| formula | space group | case | functional | surface formation energy [J m-2] |
|---|---|---|---|---|
| Ti2MoC2 | C2/m | (20-1)-oriented surface, top layer Mo, then Ti2C2 | DFT (r2SCAN) | 1.8 |
| Zn2AlO2N | Cmc2_1 | (100)-oriented surface, top layer ZnO, then AlN | DFT (r2SCAN) | 1.0 |
| KNa2P3O9 | P-1 | (100)-oriented surface, top layer O, then KO2 | DFT (r2SCAN) | 0.3 |
| TiPt8 | I4/mmm | (110)-oriented surface, top layer 3 Pt, then TiPt2 | DFT (r2SCAN) | 1.9 |
| CaZn2 | Imma | (101) surface, ending in Ca over 2 Zn | DFT (r2SCAN) | 1.1 |
| delta-GeS2 | I4_1/acd | (101)-oriented surface, top layer S, then Ge, S, S, GeS and S | r²SCAN+rVV10 | 0.6 |
| Tl2HfSe3 | P21/m | (100) surface, ending in Tl over Se | r²SCAN+rVV10 | 0.3 |
| La2NbO5 | I4/m | (321)-oriented surface, top layer O, then O and LaNbO | DFT (r2SCAN) | 0.7 |
| Cs2ZnBr4 | Pnma | (100)-oriented surface, top layer Br, then Cs | r²SCAN+rVV10 | 0.2 |
| AlVO4 | P-1 | (001)-oriented surface, top layer 3 O, then Al | DFT (r2SCAN) | 0.7 |
| La3MnFeS7 | P63 | (10-10) surface, ending in S over S and La | DFT (r2SCAN) | 0.8 |
| Ca2Fe2Ge2C | C2/m | (001)-oriented surface, top layer CaGe, then Fe | DFT (r2SCAN) | 0.7 |
| La2IrAgZn | P2_1/m | (100)-oriented surface, top layer Zn, then Ag | DFT (r2SCAN) | 0.8 |
| HoCo2Si2 | I4/mmm | (101)-oriented surface, top layer a half layer of Ho, then Co | DFT (r2SCAN) | 2.4 |
| Sr3W2O9 | C2/c | (001) surface, ending in Sr over 3 O | DFT (r2SCAN) | 0.6 |
| NiMoO4 | Cmcm | (010)-oriented surface, top layer 2 O, then Mo | r²SCAN+U | 0.8 |
| Sr2PtGe | P2_1/m | (103)-oriented surface, top layer Sr2PtGe, then Sr2PtGe | DFT (r2SCAN) | 0.8 |
| Na3AlP2 | Ibam | (110)-oriented surface, top layer a half layer of Na, then Na | DFT (r2SCAN) | 0.5 |
| MgZr6N | P-1 | (-112) surface, ending in 3 Zr over MgN | DFT (r2SCAN) | 1.5 |
| MgB2C2 | Cmce | (111)-oriented surface, top layer B, then C, B, C and BC | DFT (r2SCAN) | 1.9 |
| HfW2O8 | P-3m1 | (0001)-oriented surface, top layer O, then W | r²SCAN+rVV10 | 0.3 |
| CsNiBr3 | P6_3/mmc | (11-20)-oriented surface, top layer a half layer of CsNiBr, then Br | r²SCAN+U+rVV10 | 0.4 |
| Ca4Sb2S | I-42d | (110)-oriented surface, top layer Ca (out of CaSb), then Ca, Sb (out of CaSb) and S | r²SCAN+rVV10 | 0.9 |
| Ca5Sn2As6 | Pbam | (110)-oriented surface, top layer Ca, then As, Ca and SnAs2 | r²SCAN+rVV10 | 0.8 |